First-principles data

otherwise clean Ge(001)-2×1, reaction AsH* → As* + H* (decomposition of an adsorbed fragment; the group's H moves to a surface Ge atom that is two bonds from its site) bridging the two atoms of one dimer (Ge and Ge), 2.56 nm² cell
functional: r2SCAN+rVV10
bond distance of the new H-Ge bond in the product state: 1.53 Å